- MgPdTi6S12 (C2/m): DFT-r2SCAN ρλ along the worst axis 52.6 ×10⁻¹⁶ Ω m²
- Ca1 Cu3 Sr1 (Cmcm): DFT-r2SCAN absorption cross section per unit volume of a small sphere in water from 400 to 700 nm 30 μm²/μm³, absorption cross section per unit volume of a small sphere in water from 700 to 1350 nm 7.1 μm²/μm³
- Au1 Ni1 Pd2 (R3̄m): DFT-r2SCAN absorption cross section per unit volume of a small sphere in water from 400 to 700 nm 15 μm²/μm³, absorption cross section per unit volume of a small sphere in water from 700 to 1350 nm 3.9 μm²/μm³
- Pd6In3Ga (P21/m): DFT-r2SCAN EFG tensor eigenvalue Vzz for Ga -2.72 ×10²¹ V/m², EFG asymmetry parameter η at the Ga site 0.33, magnitude of e²qQ/h at the Ga site 11.3 MHz, frequency of the uppermost Ga NQR line 5.73 MHz
- Al1 Cr4 Mn1 (P4/mmm): DFT-r2SCAN magnitude of e²qQ/h at the Al site 1.15 MHz, frequency of the uppermost Al NQR line 0.344 MHz
- Ag2 Ca5 Sn5 (C2/m): DFT-r2SCAN CIELAB lightness L* 75, a* -1, CIE b* -4, C*ab 4
- SrCaCu4 (Immm): DFT-r2SCAN free-carrier plasma frequency 5.27 eV, root-mean-square Fermi velocity 7.69 ×10⁵ m/s, ρλ 14.1 ×10⁻¹⁶ Ω m², smallest principal plasma frequency 4.39 eV, largest principal plasma frequency 5.71 eV, ρλ product along the best axis 12.1 ×10⁻¹⁶ Ω m²
- Al2 Sn2 Sr1 (P3̄m1), Mössbauer signal from 119Sn nuclei: DFT-r2SCAN tin isomer shift referenced to SnO₂ or CaSnO₃ 1.85 mm/s, tin quadrupole splitting Δ 0.20 mm/s, EFG tensor eigenvalue Vzz for Sn -2.38 ×10²¹ V/m², EFG asymmetry parameter η at the Sn site 0.00